First-principles data

r2SCAN+rVV10 run on Cu1 Ge1 La1 Se1 Te2 (space group Cmcm) finished: lowest optical phonon frequency at Γ = -14 cm⁻¹, highest phonon frequency = 186 cm⁻¹
r2SCAN+rVV10 run on Al3 Cl1 Na4 O12 Si3 (space group P-43n) finished: lowest optical phonon frequency at Γ = 78 cm⁻¹, highest phonon frequency at Γ with the non-analytical term correction = 1080 cm⁻¹
r2SCAN+rVV10 run on LuTeI (space group Cmcm) finished: lowest optical phonon frequency at Γ = 40 cm⁻¹, highest phonon frequency at Γ with the non-analytical term correction = 178 cm⁻¹
r2SCAN+rVV10 run on NbOI2 (space group C2) finished: lowest optical phonon frequency at Γ = 55 cm⁻¹, highest phonon frequency at Γ with the non-analytical term correction = 742 cm⁻¹
r2SCAN+rVV10 run on Br1 In1 (space group Cmcm) finished: lowest optical phonon frequency at Γ = 22 cm⁻¹, highest phonon frequency at Γ with the non-analytical term correction = 141 cm⁻¹, mean polar phonon frequency = 44 cm⁻¹
r2SCAN+rVV10 run on Ca1 Cl3 I1 Sr1 (space group P21) finished: lowest optical phonon frequency at Γ = 33 cm⁻¹, highest phonon frequency at Γ with the non-analytical term correction = 281 cm⁻¹, mean polar phonon frequency = 57 cm⁻¹
r2SCAN+rVV10 run on I2 Pb3 Te2 (space group C2/m) finished: lowest optical phonon frequency at Γ = 40 cm⁻¹, highest phonon frequency at Γ with the non-analytical term correction = 126 cm⁻¹, mean polar phonon frequency = 47 cm⁻¹
r2SCAN+rVV10 run on Li10MgSn6F36 (space group P312) finished: lowest optical phonon frequency at Γ = 27 cm⁻¹, highest phonon frequency at Γ with the non-analytical term correction = 630 cm⁻¹
r2SCAN+rVV10 run on K2Li2Be3F10 (space group Fdd2) finished: lowest optical phonon frequency at Γ = 29 cm⁻¹, highest phonon frequency at Γ with the non-analytical term correction = 1014 cm⁻¹
r2SCAN+rVV10 run on Ir2 S4 Zn1 (space group Fd-3m) finished: lowest optical phonon frequency at Γ = 110 cm⁻¹, highest phonon frequency = 410 cm⁻¹
r2SCAN+rVV10 run on LiMgAs (space group F-43m) finished: lowest optical phonon frequency at Γ = 253 cm⁻¹, highest phonon frequency = 351 cm⁻¹
r2SCAN+rVV10 run on LiBr3·H2O (space group Cm) finished: lowest optical phonon frequency at Γ = 41 cm⁻¹, highest phonon frequency at Γ with the non-analytical term correction = 3740 cm⁻¹
r2SCAN+rVV10 run on O4 Pb2 Th1 (space group I4/mmm) finished: lowest optical phonon frequency at Γ = 61 cm⁻¹, highest phonon frequency at Γ with the non-analytical term correction = 537 cm⁻¹, minimum principal static dielectric constant εs,min = 11.29
r2SCAN+rVV10 run on KBePO4 (space group Pna21) finished: lowest optical phonon frequency at Γ = 28 cm⁻¹, highest phonon frequency at Γ with the non-analytical term correction = 1262 cm⁻¹
r2SCAN+rVV10 run on Bi1 La1 O2 Se1 (space group Cmcm) finished: lowest optical phonon frequency at Γ = 77 cm⁻¹, highest phonon frequency at Γ with the non-analytical term correction = 544 cm⁻¹, mean polar phonon frequency = 109 cm⁻¹
r2SCAN+rVV10 run on Ca1 Li1 P1 (space group P63/mmc) finished: lowest optical phonon frequency at Γ = 109 cm⁻¹, highest phonon frequency at Γ with the non-analytical term correction = 502 cm⁻¹
r2SCAN+rVV10 run on As1 Ba3 La9 Se15 (space group R3) finished: lowest optical phonon frequency at Γ = 60 cm⁻¹, highest phonon frequency at Γ with the non-analytical term correction = 201 cm⁻¹
r2SCAN+rVV10 run on Bi4 O13 Re2 (space group P-1) finished: lowest optical phonon frequency at Γ = 28 cm⁻¹, highest phonon frequency at Γ with the non-analytical term correction = 1010 cm⁻¹, minimum principal static dielectric constant εs,min = 11.87
r2SCAN+rVV10 run on ordered K0.5Li0.5F (space group Pbca) finished: lowest optical phonon frequency at Γ = 9 cm⁻¹, highest phonon frequency at Γ with the non-analytical term correction = 635 cm⁻¹
r2SCAN+rVV10 run on Al1 Bi2 Na3 (space group Ibam) finished: lowest optical phonon frequency at Γ = 45 cm⁻¹, highest phonon frequency at Γ with the non-analytical term correction = 281 cm⁻¹
r2SCAN+rVV10 run on As2 B1 Cs3 (space group Immm) finished: lowest optical phonon frequency at Γ = 10 cm⁻¹, highest phonon frequency at Γ with the non-analytical term correction = 1028 cm⁻¹
r2SCAN+rVV10 run on Na2 O2 (space group Cmce) finished: lowest optical phonon frequency at Γ = 138 cm⁻¹, highest phonon frequency at Γ with the non-analytical term correction = 863 cm⁻¹
r2SCAN run on Ti3Ta2Mo2Zn (space group P4/mmm) finished: lowest optical phonon frequency at Γ = -34 cm⁻¹, frequency of the highest optical mode at q = 0 neglecting LO–TO splitting = 263 cm⁻¹
r2SCAN+rVV10 run on Ag1 I1 (space group F-43m) finished: lowest optical phonon frequency at Γ = 104 cm⁻¹, highest phonon frequency at Γ with the non-analytical term correction = 120 cm⁻¹, mean polar phonon frequency = 104 cm⁻¹